First-principles data

| Formula | Case | Functional | Remark | Result |
|---|---|---|---|---|
| CHCHC adsorbed on Rh(111) with an I precoverage of 4.0 nm⁻² | in-plane cell area 1.01 nm² | rev-vdW-DF2 | - | shortest C-Rh distance (adsorbate C, surface Rh) 1.93 angstrom; maximum C–C bond distance in the adsorbate 1.43 angstrom; d(C–H) in the adsorbate 1.10 angstrom |
| Ag adatom on a free-standing GaSe monolayer containing a single top-layer Se vacancy | - | HSE06+rVV10 on r²SCAN+rVV10 geometries | the same calculation in r2SCAN+rVV10 missed its lab check | binding energy at the global-minimum site with respect to the free atom, positive if bound 2.10 eV; relative energy of the permeation transition state (reference: isolated atom) -0.34 eV; lowest-energy-site energy with respect to an adatom on the pristine monolayer -1.57 eV; energy at the top of the pass-through path measured from the adatom state on the pristine monolayer 0.20 eV |